First-principles data

Crystal  Space group  Case  Method  Remark  Substitution energy E_sub [eV]
Pd9In2Sb  P4/mmm  substitutional Ag impurity at the In site, 1 in 8  PET-OMat-S (machine-learned potential)  -  1.7
Cu7Al6  R-3m  Co substituting for Cu (12-fold site), 1 in 28  SOGGA  doubtful: it includes the strain energy of another functional's geometry  -0.4
CaIrO3  Cmcm  substitutional In impurity at the Ir site, 1 in 6  hybrid DFT (HSE06)  doubtful: it includes the strain energy of another functional's geometry  -1.1
HgZn2Se3  P3m1  In substituting for Zn (site 4 of 4), 1 in 12  r²SCAN+rVV10  doubtful  1.1
MgZr3N4  I4/mmm  substitutional As impurity at the N site (next to 2 Mg and 4 Zr), 1 in 20  PET-OMAD-S (machine-learned potential)  -  4.5
BaSbAs  P21/m  substitutional La impurity at the Ba site, 1 in 8  PET-OMat-S (machine-learned potential)  -  -0.4
TiMo3N4  P63/mmc  substitutional O impurity at the N site (next to 6 Mo), 1 in 16  DFT-PBEsol  -  -0.9
Zr3Se2Te4  P-3m1  substitutional Cl impurity at the Se site, 1 in 8  DFT (r2SCAN)  doubtful: it includes the strain energy of another functional's geometry  -0.3